Simulation summary

Formula	Symmetry	Functional	Remark	E_mix (ref. Pd2PTe3 and Pt2PTe3, both P-3m1) [meV atom⁻¹]
PdPt3P2Te6	No. 12	HSE12	doubtful: it includes the strain energy of another functional's geometry	3.137